Crystal  Case  Method  Remark  lg(r_net / s⁻¹) per site, competing pathways excluded, T = 150 °C  lg(r_net / s⁻¹) per site, competing pathways excluded, T = 250 °C  lg(r_net / s⁻¹) per site, competing pathways excluded, T = 350 °C
a-SiO2 (4.1 OH/nm²)  reaction [C2H3O2]* + Ru(cymene)(chd) → [C2H3O2]Ru(cymene)* + chd (Ru(cymene)(chd) = (1,3-cyclohexadiene)(p-cymene)ruthenium) at a full inhibitor layer of acetic acid (bound by AcOH + OH* → C2H3O2* + H2O; 3.4 per nm²), less one molecule per cell,, 1.45 nm² supercell, gas pressure 10 Pa  transition-state theory on r2SCAN+rVV10  not checked against measurements; from a constrained structure, not a true saddle; one patch of a glass that a learned potential made; the slab has a lower form; the true top may be higher; with estimated vibrations  -29.6  -24.4  -20.9